formula	symmetry	system	functional	remark	surface energy [J m-2]
Ta₇SnO (213) surface	I4̄m2, tetragonal	-	r2SCAN	-	2.12
Ag₃TaTe₄ (001) surface	I4̄2m, tetragonal	-	r2SCAN	may be polar	0.64
RbBaScWO6	F-43m	(311) surface	r2SCAN	may be polar	1.20
Ni2InPb2Bi4	Pmn21	(013) surface, no spin	r2SCAN	-	0.19
PbMgO₃ (21̄1̄6) surface	R3̄, rhombohedral	-	r2SCAN	-	1.23
MnPt	Pnma	(102) surface	r2SCAN	-	1.69
Bi₈In₃IrTa₃SbO₂₈ (101) surface	P1, triclinic	-	r2SCAN	may be polar	0.91
W2Mo2C3	Pmn21	(001) surface	r2SCAN	-	3.26